Relaxed structures from a DFT study of the recoil ejection of Cl from the surface of a rearranged form of amorphous InGaZnO4 with OH, then modified (added HCl: 1.7 per nm²)

They can include metastable forms, forms that only their symmetry keeps from distorting, and reference structures, such as a clean host or a free molecule. Many lattices were held, and may come from another functional. Learned potentials proposed many of the starting structures, and made any amorphous part.

A slab (2 Cl, 12 Ga, 16 H, 12 In, 55 O and 12 Zn atoms), relaxed in r2SCAN with the first 49 atoms held:
109
Lattice="10.829 0 0 0.3179 10.7511 0 0 0 26.1" pbc="T T F"
H 6.159 1.301 2.038
H 9.985 6.903 2
O 6.706 1.677 2.732
H 1.831 8.44 2.737
O 10.09 6.826 2.95
O 8.868 9.608 3.05
H 6.772 5.285 3.134
O 2.513 8.651 3.381
H 3.297 10.146 3.561
Zn 3.717 7.121 3.902
Zn 6.086 3.032 4.03
O 6.423 4.947 3.963
O 2.601 5.678 4.016
In 7.698 0.346 4.124
Zn 0.766 6.134 4.088
Ga 9.493 8.29 4.071
O 3.888 10.652 4.162
O 5.386 7.717 4.442
O 4.489 2.702 5.114
O 0.259 7.92 5.051
O 1.716 3.176 5.243
Zn 1.709 9.127 5.236
Ga 4.83 9.322 5.173
O 7.258 2.042 5.269
In 2.622 1.39 5.402
H 9.552 5.044 5.396
O 10.501 5.272 5.447
O 6.345 10.305 5.376
O 8.415 7.617 5.45
In 3.377 4.463 5.578
In 6.727 6.307 5.645
O 9.246 10.389 5.787
O 0.994 0.127 5.881
O 3.435 8.629 6.243
In 5.629 1.426 6.6
O 8.09 4.944 6.619
O 4.987 5.459 6.582
Ga 10.218 0.599 6.681
O 9.913 2.411 6.734
Zn 8.079 2.971 6.749
In 10.23 7.105 6.838
In 7.68 9.351 6.783
In 0.573 3.853 6.89
O 3.678 0.929 7.12
O 2.184 5.177 7.183
Zn 4.381 7.154 7.381
O 6.287 7.765 7.385
O 6.467 2.804 7.964
Zn 2.419 8.977 7.968
O 0.57 8.477 7.838
O 6.666 0.143 8.027
O 1.456 2.34 8.176
Zn 5.849 4.64 8.236
O 10.441 5.424 8.213
O 8.792 8.282 8.449
O 9.875 0.289 8.554
Ga 2.815 1.21 8.722
Ga 8.865 4.891 9.04
O 3.358 7.398 8.964
Ga 7.141 7.545 9.038
Ga 10.313 9.267 9.128
In 2.307 5.442 9.23
O 2.469 10.36 9.221
O 8.866 3.015 9.349
O 7.19 5.722 9.272
In 7.372 1.478 9.453
In 10.715 2.131 9.473
O 4.328 4.656 9.61
O 6.169 8.573 10.193
O 3.391 1.855 10.367
O 1.125 3.936 10.478
Zn 4.271 8.199 10.506
Ga 4.566 3.2 10.711
O 9.378 5.311 10.824
H 4.71 5.705 10.775
H 1.196 7.382 10.804
O 11.041 8.902 10.767
O 7.942 0.136 11.003
O 6.325 2.737 10.973
O 1.562 6.474 10.956
Zn 1.756 10.135 11.014
O 0.402 1.134 11.248
Ga 7.115 9.485 11.522
Ga 0.252 5.279 11.631
O 4.826 6.333 11.568
O 3.224 9.144 11.802
In 1.882 2.533 11.976
O 8.266 8.128 12.031
Zn 9.46 0.697 12.123
Ga 8.568 6.34 12.125
H 4.087 6.098 12.154
O 3.709 3.738 12.339
H 3.876 9.648 12.33
H 6.3 5.571 12.389
Ga 7.191 3.254 12.51
Zn 10.246 8.437 12.524
O 8.879 2.551 12.633
O 5.783 10 12.645
O 7.166 5.172 12.658
H 9.651 3.128 12.841
O 10.26 6.518 12.923
O 0.428 3.897 12.991
H 5.63 0.057 13.148
H 4.163 3.388 13.131
O 10.292 10.125 13.444
Cl 2.277 1.093 13.877
H 0.522 4.224 13.896
H 11.113 10.372 13.895
Cl 6.025 2.554 14.218
